| formula | symmetry | system | method | remark | top zone-centre optical mode [cm^-1] |
|---|---|---|---|---|---|
| cubic NbSnO4 | No. 198 | - | PBEsol | without LO-TO splitting | 890 |
| rhombohedral Sb4Se3 | No. 166 | at 2 GPa | PET-OMat-S+D3(BJ) (machine-learned potential) | without LO-TO splitting | 193 |
| monoclinic ordered In0.5Al0.5Cl3 | No. 5 | - | HSE06+D3 | without LO-TO splitting | 379 |
| In3Ga2AsSb4 | R3m | - | PET-OMAD-S (machine-learned potential) | without LO-TO splitting | 236 |